Calculated properties

Compound; System; Method; Remark; E_seg vs. substitutional solute in bulk Cu (E_seg < 0: segregation favored) [eV]
Ni at the fcc Cu Σ5 (310)[001] symmetric tilt GB; solute at the most compressed Cu site of the GB, 1 atom per 0.81 nm²; DFT (r2SCAN); this method missed its lab check; 0.15